Calculated properties

When Al on Ga's site next to Fe on Ga's site in β-Ga2O3 in C2/m (charge +1, spin 2, on the Ga site with 6 O at a mean 2.00 Å and the Ga site with 6 O at a mean 2.00 Å, about C1 symmetry, nucleus: O with 1 Fe at 1.89 Å and 3 Ga at 1.91 to 2.18 Å, 1.89 Å from the atom with the most spin) is calculated with DD-PBE0 on HSE06 geometries (remark: the ground state is unsure), the isotropic ¹⁷O hyperfine coupling a is -3.84 MHz, the axial ¹⁷O hyperfine coupling b (A∥ = a + 2b) is 3.75 MHz, the quadrupole coupling eQVzz/h of ¹⁷O is -4.47 MHz and the net spin on the atom (in its Voronoi cell) is -0.053 electrons.

When heavily zinc-doped germanium (Fd-3m, 3.12% of sites substituted, 1.4×10²¹ cm⁻³) (neutral dopants arranged periodically, fixed undoped r2SCAN cell, without spin-orbit interaction, Ec evaluated at L) is calculated with TASK on r²SCAN geometries (remark: not checked against measurements), the Fermi level below the valence band edge (undoped host with as many holes in rigid bands) is 0.796 eV and the density of states at the Fermi level (undoped host with as many holes in rigid bands) is 6.4e+21 per eV per cm³.

We ran rev-vdW-DF2 on CH₃C(C)CH₂ on the mixed aluminum/ruthenium-terminated RuAl (110) surface and found that its net Bader charge on the adsorbate is -0.74 e, its work function change on adsorption (one adsorbate per 1.01 nm²) is -0.52 eV and its highest harmonic wavenumber of the adsorbate is 3073 cm-1.

We ran r²SCAN on r²SCAN+rVV10 geometries on a surface W atom (bonded to 10 W, and to Cl of the adsorbate; level with the adsorbate-free surface's top heavy atom; one of 6 alike) beside reacted SOCl2 (split into S (on W), O (on W) and 2 × Cl (on W)) on bare (110)-oriented tungsten surface (adsorption density 0.88 nm⁻²) (remark: other products may be lower) and found that its Bader charge of W (ground state) is 0.10 e, its Bader charge of W (with the core hole, counting its charge) is -0.46 e and its range of the initial-state W 4f7/2 shifts over the like atoms (highest less lowest) is 0.06 eV.

We ran rev-vdW-DF2 on an ordered monolayer of the carboxylic acid C7HF5O2 (R-COOH → RCOO* + H*, R = pentafluorophenyl, H* on a surface anion) on bare monoclinic HfO2(-111) (2.29 molecules per nm², 1 per cell) (remark: this kind of calculation missed its lab check; such tilts were far too large) and found that its tilt of the tails from the surface normal is 16 degrees.

We ran harmonic transition-state theory on rev-vdW-DF2 on the reaction Mo(N(CH3)2)4* + H* → Mo(N(CH3)2)3* + HN(CH3)2* on Si-terminated tetragonal MoSi2(112) (remark: this method missed its lab check on barriers; the surface itself rearranges; the barrier may be far too high, as the path may not begin at the reactant's lowest pose; only an estimate, as no saddle converged; further bonds break past the saddle) and found that its log10 of the forward rate constant in s⁻¹ (200 °C, per site at unit coverages) is -3.2, its log10 of the forward rate constant in s⁻¹ (300 °C, per site at unit coverages) is -0.1, its log10 of the forward rate constant in s⁻¹ (400 °C, per site at unit coverages) is 2.0 and its log10 of the backward rate constant in s⁻¹ (300 °C, per site at unit coverages) is -17.8.

We ran RPBE on r²SCAN geometries on interstitial Ir in amorphous Ta₃₆Si₁₄N₅₀ (geometry-optimized from the largest cavities, site average) (remark: the same calculation in r2SCAN missed its lab check; a learned potential made the glass; the glass settled further at some sites; an estimate, as the glass settled further at some sites; single hops understate the barrier to diffusion) and found that its solution energy at the easiest hop's saddle (against bulk Ir) is 2.23 eV.

When a Rh_Cd center in CdTe is calculated with r²SCAN+rVV10 with HSE06 band edges (remark: a charge may not be stable), the highest stable charge is 2 e.

When Al(CH₃)Cl₂* dissociating to Al(CH₃)Cl* + Cl* on Al/Cu-terminated η2-CuAl(001) (b < c < a) is calculated with r²SCAN+rVV10//rev-vdW-DF2 (remark: the same calculation in rev-vdW-DF2 missed its lab check), the activation barrier from the adsorbed reactant is 0.72 eV and the energy of the transition state relative to the gas-phase reactant is -1.51 eV.

When ZrBr3 adsorbed on Al-terminated D023-ZrAl3(110) is calculated with detailed balance with unit sticking on r²SCAN+rVV10//rev-vdW-DF2 (remark: the same calculation in rev-vdW-DF2 missed its lab check on binding energies), the log10 of the desorption rate constant in s⁻¹ (200 °C) is -13.8, the log10 of the desorption rate constant in s⁻¹ (300 °C) is -8.4 and the log10 of the desorption rate constant in s⁻¹ (400 °C) is -4.6.

When a Ba_Hf center in ordered Hf₀.₅Zr₀.₅O₂ in P1̄, No. 2 (ordered compound, μi set to the pure elements) is calculated with r²SCAN with HSE06 band edges (remark: not converged with the cell's size; not checked against measurements), the formation energy with Fermi level in mid gap is 6.73 eV and the most stable charge with Fermi level in mid gap is -2 e.

When the Ge_Al–O_N pair in AlN (charge +1, spin 1/2, about Cs symmetry, nucleus: Ge with 3 N at 1.89 to 1.90 Å, part of the defect and with the most spin) is calculated with PBEsol on HSE06 geometries (remark: this charge is never the stable one), the quadrupole coupling eQVzz/h of ⁷³Ge is -10.2 MHz and the net spin on the atom (in its Voronoi cell) is 0.395 electrons.

When an O atom (bonded to 2 In and 2 Zn; 2.98 Å from the defect) at interstitial H (charge -1; as H on metal; nearest metals In at 1.8 Å, In at 1.9 Å, Zn at 2.9 Å, Zn at 3.0 Å and Zn at 3.2 Å) in amorphous InZnO_x (In/Zn = 1/1) is calculated with r2SCAN (remark: not checked against measurements; a learned potential made the glass; usually not the lowest form at this charge; without the cell's charged background, about 0.2 eV higher per unit of positive charge; with the core hole its sign may differ), the initial-state O 1s binding-energy shift (relative to its element's mean in the defect-free film) is -0.56 eV and the initial-state O 1s binding-energy shift (relative to the same atom without the defect) is -0.13 eV.

We ran PBEsol on sphalerite-type AlN with Y occupying 16.7% of the cation sublattice (cell and ions relaxed to zero stress, single Al₄₀Y₈N₄₈ SQS cell) (remark: not checked against measurements) and found that its energy relative to the wurtzite phase is 125.3 meV per formula unit.

When an Ir_Zn center in ZnO (charge +2, spin 1/2, about Cs symmetry, nucleus: O with 1 Ir at 1.94 Å and 3 Zn at 2.01 to 2.10 Å, 1.94 Å from the atom with the most spin, mean of 2 alike) is calculated with PBEsol on HSE06 geometries (remark: sensitive to the k-mesh), the isotropic ¹⁷O hyperfine coupling a is -37.0 MHz, the axial ¹⁷O hyperfine coupling b (A∥ = a + 2b) is -15.6 MHz, the quadrupole coupling eQVzz/h of ¹⁷O is -6.04 MHz and the net spin on the atom (in its Voronoi cell) is 0.096 electrons.

When the reaction O-H* + O-GeF3* → (O)2GeF2* + HF (later ligand exchange; following O-H* + GeF4 → O-GeF3* + HF; the grafted Ge is bonded to one O and one OH of the surface) on amorphous SiO₂ with 4.1 OH groups per square nanometer (A = 1.45 nm² per surface cell) is calculated with transition-state theory on r²SCAN+rVV10 (remark: this method missed its lab check on barriers; one patch of a glass that a learned potential made), the log10 of the rate constant of crossing the barrier in s⁻¹ (100 °C) is 1.2, the log10 of the rate constant of crossing the barrier in s⁻¹ (200 °C) is 3.6, the log10 of the rate constant of crossing the barrier in s⁻¹ (300 °C) is 5.1 and the log10 of the rate constant of crossing the barrier in s⁻¹ (400 °C) is 6.2.

When the O_N–Si_N pair in beta-Si₃N₄ (charge -1, spin 1/2, on the N site with 3 Si at a mean 1.74 Å and the N site with 3 Si at a mean 1.74 Å, about C1 symmetry, nucleus: Si with 1 O at 1.66 Å, 2 N at 1.73 to 1.75 Å and 1 Si at 2.17 Å, 3.22 Å from the atom with the most spin) is calculated with r²SCAN on HSE06 geometries, the net spin on the atom (in its Voronoi cell) is 0.017 electrons.

When the Zr_Y–Zr_Y pair in cubic Y₂O₃ (charge -1, spin 1/2, on the Y site with 6 O at a mean 2.28 Å and the Y site with 6 O at a mean 2.28 Å, about C1 symmetry, nucleus: O with 2 Zr at 2.16 to 2.33 Å and 2 Y at 2.27 to 2.30 Å, 2.16 Å from the atom with the most spin) is calculated with PBEsol on HSE06 geometries, the isotropic ¹⁷O hyperfine coupling a is -5.16 MHz, the axial ¹⁷O hyperfine coupling b (A∥ = a + 2b) is -2.86 MHz, the quadrupole coupling eQVzz/h of ¹⁷O is -0.81 MHz and the net spin on the atom (in its Voronoi cell) is 0.050 electrons.

We ran r2SCAN on an In atom (bonded to 6 O; to 5 O without the defect; 2.98 Å from the defect) at an O vacancy (charge +2; the missing O was bonded to 2 In and 1 Ga; nearest metals In at 2.2 Å, Ga at 2.8 Å, In at 3.0 Å, Zn at 3.2 Å and Ga at 3.3 Å) in non-crystalline In–Ga–Zn oxide with [In]:[Ga]:[Zn] = 1:3:2 (remark: such values missed their lab check, which had only other elements; a learned potential made the glass) and found that its quadrupole coupling C_Q of ¹¹⁵In is 333 MHz and its field-gradient asymmetry η is 0.34.

We ran r2SCAN on substitutional Mo on Si sites at the (113) twin boundary of C54-TiSi₂ (on the Si site 0.5 Å from the boundary plane, 1 solute atom per 0.72 nm², a < b < c setting) (remark: not checked against measurements) and found that its segregation energy from a substitutional site in bulk TiSi2 (negative if bound) is -1.35 eV.

When interstitial Mg in amorphous Ga₂O₃ (in charge state +2, EF = (E_VBM + E_CBM)/2, averaged over the most favourable site per cell) is calculated with r²SCAN+rVV10 on r²SCAN geometries (remark: not checked against measurements; a learned potential made the glass), the solution energy (against bulk Mg) is -5.14 eV and the solution energy (against a free Mg atom) is -6.95 eV.

When a single Co adatom on the Ru(0001) surface alloy with 25 at.% Au in the outermost layer is calculated with PBEsol (remark: not checked against measurements; the added element's arrangement is assumed), the hopping diffusion barrier in the easiest direction is 0.989 eV.

We ran binary-encounter-Bethe (BEB) theory on G0W0 levels//ωB97X-D3(BJ) on gaseous Ti(OEt)2 (name: diethoxotitanium) (remark: not checked against measurements) and found that its peak total electron-impact ionization cross section is 20.2 Å² and its electron energy at the peak of the ionization cross section is 78 eV.

When a Pdᵢ center in ordered Mg₀.₇₅Cd₀.₂₅Te in P4̄3m, No. 215 (chemically ordered alloy) is calculated with HSE06 (remark: a lower state may be missing; spin-orbit coupling matters here, and is left out; less sure for a partly filled d or f shell; the host's gap may be too narrow; this method missed its lab check), the transition level above valence band (+1/0) is 0.47 eV and the transition level below conduction band (+1/0) is 2.28 eV.